solid W(iPr-amd)(C3H7N)Cl3 (C3H7N has SMILES CC(C)[N-2]), molecular crystal, space group P21/c, 8 formula units per primitive cell, an ordered model of a disordered crystal / rev-vdW-DF2 / d_avg(W–Cl): 2.380 Å / d_avg(W–N): 2.015 Å / minimum intermolecular Cl–H distance: 2.56 Å / minimum intermolecular C–H distance: 2.58 Å / closest intermolecular H···H contact: 2.18 Å